r²SCAN+rVV10 run on tetragonal NaPb2LaS4 in I4/mmm, no. 139 finished: vibrational free energy at 50 K = 24 meV/atom, vibrational free energy at 100 K = 19 meV/atom, vibrational free energy at 200 K = -5 meV/atom, vibrational free energy at 298 K = -41 meV/atom, vibrational free energy at 600 K = -193 meV/atom, vibrational free energy at 1000 K = -455 meV/atom
DFT-r2SCAN run on θ-Fe4Al13 in C2/m, Al 2p core level, reference: aluminium, in space group 225 finished: XPS binding energy referenced to EF = 72.38 eV, binding energy shift ΔEB = -0.32 eV, initial-state contribution to the core-level shift = -0.63 eV, screening correction to the initial-state core-level shift = 0.31 eV
r²SCAN+rVV10 run on trigonal molybdenum sulfoselenide (MoSeS) in P-3m1, no. 164 finished: mean αL (100 K) = 4.3 ppm/°C, mean αL (200 K) = 6.3 ppm/°C, mean αL (300 K) = 7.0 ppm/°C, mean αL (400 K) = 7.3 ppm/°C, mean αL (500 K) = 7.4 ppm/°C, mean αL (700 K) = 7.6 ppm/°C
DFT-r2SCAN run on monoclinic Hf(AsO4)F in C2/m, no. 12, T = 300 K finished: κL along a in a single 100 nm grain = 3.7 W/(m·K), grain-interior phonon thermal conductivity parallel to b at 100 nm grain size = 3.5 W/(m·K), c-axis lattice thermal conductivity of a single 100 nm grain = 3.3 W/(m·K)
DFT-HSE06 run on rhombohedral MgCrF6 in R-3, no. 148 finished: ε∞ = 2.35, real part of the refractive index = 1.53, double refraction = 0.006, below-bandgap Fresnel reflectance = 0.044, electronic contribution to the polarizability = 7.12 Å³ per formula unit
DFT-r2SCAN run on tetragonal PrZn2Al2 in I4/mmm, no. 139 finished: temperature coefficient of resistivity at 300 K = 0.37 % per K, 77 K resistivity = 2.0 μΩ cm, 8 nm wire resistivity at 300 K along the best of three axes = 33 μΩ cm, 300 K current-weighted mean free path of conduction electrons = 15 nm, Drude relaxation time at 300 K = 16 fs, electronic part of the thermal conductivity at 300 K derived from the electrical resistivity via the W–F law = 57 W/(m·K)
r²SCAN + spin-orbit coupling run on IO2F in P212121, holes finished: thermoelectric power at 600 K and a carrier density of 1e+18 cm⁻³ = 742 μV/K, thermoelectric power at 600 K and a carrier density of 1e+19 cm⁻³ = 544 μV/K, thermoelectric power at 600 K and a carrier density of 1e+20 cm⁻³ = 347 μV/K, thermoelectric power at 600 K and a carrier density of 1e+21 cm⁻³ = 162 μV/K
r²SCAN+U run on rhombohedral InAlCr2O6 in R3, no. 146, T = 600 K finished: median phonon MFP for thermal transport = 43 nm, median heat-carrier speed = 4.1 km s⁻¹, median relaxation time of heat-carrying phonons = 8.8 ps